Calculated properties

Gd2ZrO5 (P2_1/c, #14) by r2SCAN, with HSE06's ε∞ -> static dielectric constant 27